Computed values

a free-standing (100) film of 7 cation layers cut from rock salt (Fm-3m) MgO, 3×3 cell, bare, doped with 1 Ba for Mg per 79 Å² cell, dopants in the middle layers by one-shot HSE06 on r2SCAN+rVV10 orbitals and geometries (remark: not checked against measurements; the k-mesh can miss a band edge) => ionisation energy (mean of both faces) 5.71 eV, electron affinity (mean of both faces) 1.17 eV, calculated band gap (counting any surface states) 4.5 eV
a free-standing (001) film of 6 cation layers cut from polar orthorhombic (Pca21) HfO2, polar axis c, with 1 HF taken up on each face per 26 Å² cell, faces named by its polarization as cut by one-shot HSE06 on r2SCAN+rVV10 orbitals and geometries (remark: not checked against measurements; the film left that phase as it relaxed, and what it became depends on the search; sensitive to the arrangement of H; the k-mesh can miss a band edge) => ionisation energy (polarization's negative face) 8.52 eV, electron affinity (polarization's negative face) 2.61 eV
Pca2_1 ZrO<sub>2</sub> (100) slab in vacuum (6 cation layers), polar axis: c, supercell: 1×2 (51 Å²), surfaces: bare, defects per supercell: 2 Dy_Zr + 1 V_O, dopant position: second cation layer by one-shot HSE06 on r2SCAN+rVV10 orbitals and geometries (remark: not checked against measurements; the doped film is only metastable; the k-mesh can miss a band edge; 4f levels left out) => ionisation energy (face near the dopants) 7.96 eV, ionisation energy (far face) 8.34 eV, electron affinity (face near the dopants) 2.97 eV, electron affinity (far face) 3.35 eV, calculated band gap (counting any surface states) 5.0 eV
vacuum-separated ZrO<sub>2</sub> (001) slab containing 6 cation layers and constructed from the monoclinic structure (space group P21/c), 2×1 surface cell, unpassivated surfaces, 1 Ba_Zr and 1 V_O per 54 Å² supercell, dopants in the first (outermost) cation layer by one-shot HSE06 on r2SCAN+rVV10 orbitals and geometries (remark: not checked against measurements; the k-mesh can miss a band edge) => ionisation energy (face near the dopants) 6.51 eV, ionisation energy (far face) 8.74 eV, electron affinity (face near the dopants) 1.78 eV, electron affinity (far face) 4.01 eV, calculated band gap (counting any surface states) 4.7 eV
Pca2_1 Hf<sub>0.5</sub>Zr<sub>0.5</sub>O<sub>2</sub> (111) slab in vacuum (6 cation layers), polar axis c, Hf and Zr in alternate planes, 1×2 cell, with 2 × (OH⁻ added on the positive face and H⁺ added on the negative face), doped with 1 Si for Hf per 91 Å² cell, dopants in the outermost cation layer at the polarization's negative face by r2SCAN+rVV10 (remark: not checked against measurements; sensitive to the arrangement of H; the k-mesh can miss a band edge) => ionisation energy (polarization's positive face) 6.58 eV, ionisation energy (polarization's negative face) 6.25 eV, electron affinity (polarization's positive face) 2.50 eV, electron affinity (polarization's negative face) 2.17 eV, calculated band gap (counting any surface states) 4.1 eV
Pca2_1 Hf<sub>0.5</sub>Zr<sub>0.5</sub>O<sub>2</sub> (001) slab in vacuum (6 cation layers), polar axis c, Hf and Zr in alternating planes, 1×2 cell, with 2 OH⁻ on the positive face and 2 H⁺ on the negative face, doped with 1 Be for Hf and 1 O vacancy per 53 Å² cell, dopants in the outermost cation layer at the negative face by r2SCAN+rVV10 (remark: not checked against measurements; includes a lasting rearrangement of the host; sensitive to the arrangement of H; the k-mesh can miss a band edge) => ionisation energy (polarization's positive face) 6.78 eV, ionisation energy (polarization's negative face) 6.12 eV, electron affinity (polarization's positive face) 2.64 eV, electron affinity (polarization's negative face) 1.98 eV, calculated band gap (counting any surface states) 4.1 eV
8-cation-layer free-standing (100) slab of NaCl-type AlN (Fm-3m), cell: 2×2, cell area: 32 Å², H<sub>2</sub>O uptake: 3 per face per cell by r2SCAN+rVV10 (remark: not checked against measurements; it may have no barrier to the lower form; sensitive to the arrangement of H; only metastable; the k-mesh can miss a band edge) => ionisation energy (mean of both faces) 5.21 eV, electron affinity (mean of both faces) 1.60 eV, calculated band gap (counting any surface states) 3.6 eV
a free-standing (001) film of 6 cation layers cut from polar orthorhombic (Pca21) Hf0.5Zr0.5O2, polar axis c, Hf and Zr in alternate planes, 1×2 cell, with 2 × (OH⁻ added on the positive face and H⁺ added on the negative face), doped with 2 Ga for Hf and 1 O vacancy per 53 Å² cell, dopants in the middle layers by one-shot HSE06 on r2SCAN+rVV10 orbitals and geometries (remark: not checked against measurements; the doped film is only metastable; includes a lasting rearrangement of the host; sensitive to the arrangement of H; the k-mesh can miss a band edge) => ionisation energy (polarization's positive face) 7.62 eV, ionisation energy (polarization's negative face) 7.78 eV, electron affinity (polarization's positive face) 2.29 eV, electron affinity (polarization's negative face) 2.45 eV, calculated band gap (counting any surface states) 5.3 eV
a free-standing (010) film of 6 cation layers cut from non-polar orthorhombic (Pbcn) ZrO2, indexed on a 5.0 × 5.6 × 5.2 Å cell, with 2 H2O taken up on each face per 26 Å² cell by r2SCAN+rVV10 (remark: the same calculation in HSE06 missed its lab check; the Pbcn crystal isn't quite a minimum; it may have no barrier to the lower form; sensitive to the arrangement of H; only metastable; the k-mesh can miss a band edge) => ionisation energy (from the bulk band edge, mean of both faces) 6.29 eV
substrate-free ZrO<sub>2</sub> film 6 cation layers thick, cut parallel to the (101) plane of the tetragonal P42/nmc crystal, (hkl) referred to 3.6 × 3.6 × 5.2 Å, 2 H<sub>2</sub>O taken up on each face, 2 Al-for-Zr substitution and 1 O vacancy per 45 Å² cell, dopants in the middle layers by r2SCAN+rVV10 (remark: not checked against measurements; the doped film is only metastable; sensitive to the arrangement of H; the k-mesh can miss a band edge) => ionisation energy (face with the higher vacuum level) 6.97 eV, ionisation energy (face with the lower vacuum level) 6.37 eV, electron affinity (face with the higher vacuum level) 3.16 eV, electron affinity (face with the lower vacuum level) 2.56 eV, calculated band gap (counting any surface states) 3.8 eV
isolated slab of 6 cation layers cleaved from bulk rutile SnO<sub>2</sub> (P42/mnm) along the (110) plane, 2×1 cell, bare, 2 Al_Sn + 1 V_O per 43 Å² cell, dopants in the second cation layer by one-shot HSE06 on r2SCAN+rVV10 orbitals and geometries (remark: not checked against measurements; the k-mesh can miss a band edge) => ionisation energy (face near the dopants) 8.62 eV, ionisation energy (far face) 8.57 eV, electron affinity (face near the dopants) 6.27 eV, electron affinity (far face) 6.22 eV, calculated band gap (counting any surface states) 2.4 eV
substrate-free Hf<sub>0.5</sub>Zr<sub>0.5</sub>O<sub>2</sub> film 6 cation layers thick, cut parallel to the (110) plane of the tetragonal P42/nmc crystal, indexed on a 3.6 × 3.6 × 5.2 Å cell, Hf and Zr in alternate planes, with 1 × (3 O replaced by 2 N) on each face per 26 Å² cell by one-shot HSE06 on r2SCAN+rVV10 orbitals and geometries (remark: not checked against measurements; it may have no barrier to the lower form; only metastable; the k-mesh can miss a band edge) => ionisation energy (face with the lower vacuum level) 5.85 eV, electron affinity (face with the higher vacuum level) 4.05 eV, electron affinity (face with the lower vacuum level) 2.41 eV, calculated band gap (counting any surface states) 3.5 eV
free-standing α-Al<sub>2</sub>O<sub>3</sub>(01-12) slab (corundum, R-3c) with 8 cation layers, indexed with a = 4.8 Å, b = 4.8 Å, c = 13.0 Å, 1 × (O → 2 Cl) per 24 Å² surface cell on each side by one-shot HSE06 on r2SCAN+rVV10 orbitals and geometries (remark: not checked against measurements; the k-mesh can miss a band edge) => ionisation energy (mean of both faces) 8.71 eV, electron affinity (mean of both faces) 2.67 eV, calculated band gap (counting any surface states) 6.0 eV
substrate-free Hf<sub>0.5</sub>Zr<sub>0.5</sub>O<sub>2</sub> film 6 cation layers thick, cut parallel to the (101) plane of the tetragonal P42/nmc crystal, hkl for a, b, c = 3.6, 3.6, 5.2 Å, Hf and Zr on alternating planes, no adsorbates, 2 Dy_Hf and 1 V_O in each 45 Å² surface cell, dopants in the first subsurface cation layer by one-shot HSE06 on r2SCAN+rVV10 orbitals and geometries (remark: not checked against measurements; the k-mesh can miss a band edge; 4f levels left out) => ionisation energy (face near the dopants) 6.77 eV, ionisation energy (far face) 7.89 eV, electron affinity (face near the dopants) 1.53 eV, electron affinity (far face) 2.64 eV, calculated band gap (counting any surface states) 5.2 eV
a free-standing (010) film of 6 cation layers cut from polar orthorhombic (Pca21) HfO2, polar axis c, 2×1 cell, bare, doped with 2 Y for Hf and 1 O vacancy per 53 Å² cell, dopants in the second cation layer at the face with the higher vacuum level before doping by r2SCAN+rVV10 (remark: not checked against measurements; the k-mesh can miss a band edge) => ionisation energy (face with the higher vacuum level before doping) 7.69 eV, ionisation energy (face with the lower vacuum level before doping) 8.15 eV, electron affinity (face with the higher vacuum level before doping) 3.37 eV, electron affinity (face with the lower vacuum level before doping) 3.83 eV, calculated band gap (counting any surface states) 4.3 eV
vacuum-separated ZrO<sub>2</sub> (001) slab containing 6 cation layers and constructed from the monoclinic structure (space group P21/c), 2×1 surface cell, unpassivated surfaces, 1 Mg_Zr and 1 V_O per 54 Å² supercell, dopants in the first (outermost) cation layer by r2SCAN+rVV10 (remark: not checked against measurements; the k-mesh can miss a band edge) => ionisation energy (face near the dopants) 7.25 eV, ionisation energy (far face) 7.83 eV, electron affinity (face near the dopants) 3.25 eV, electron affinity (far face) 3.82 eV, calculated band gap (counting any surface states) 4.0 eV
isolated slab of 6 cation layers cleaved from bulk rutile TiO<sub>2</sub> (P42/mnm) along the (110) plane, 2×1 surface cell, unpassivated surfaces, 2 Al_Ti and 1 V_O per 38 Å² supercell, dopants in the first (outermost) cation layer by one-shot HSE06 on r2SCAN+rVV10 orbitals and geometries (remark: not checked against measurements; the k-mesh can miss a band edge) => ionisation energy (face near the dopants) 7.91 eV, ionisation energy (far face) 8.31 eV